First-principles data

According to SCAN, Sr2AlGaSi2H2 (Pm) (remark: doubtful: it includes the strain energy of another functional's geometry) has an energy of mixing from SrAlSiH and SrGaSiH in the P3m1 structure of 2.005 meV/atom.